B₂NP [R3m], (11-20)-oriented surface, 4.3 Å slab by SevenNet-l3i5 (machine-learned potential) => surface energy per unit area 0.32 J/m^2